Q: What does r²SCAN give for LaNi4Al (Cmmm) (element: Ni)?
A: The avg. screening shift (Ni 2p3/2) is -0.18 eV.

Q: What does r²SCAN give for TiNiPt2 (P4/mmm) (element: Ni)?
A: The avg. screening shift (Ni 2p3/2) is -0.29 eV.

Task: estimate the r²SCAN result for La2NiAuSn2 (P3m1) (element: Ni).
Answer: avg. screening shift (Ni 2p3/2) -0.25 eV

Task: estimate the r²SCAN result for Heusler LiNi2Ge (element: Ni).
Answer: avg. screening shift (Ni 2p3/2) -0.22 eV